DFT results

Task: estimate the r²SCAN+rVV10 result for wurtzite GaN with In on 33.3% of the cation sites ((0001) film at 0% biaxial strain, one quasi-random Ga32In16N48 cell) (remark: not checked against measurements).
Answer: static dielectric tensor component ε_11 = ε_22 at constant strain (3 ∥ c) 10.70 and static dielectric constant along c at fixed strain 11.85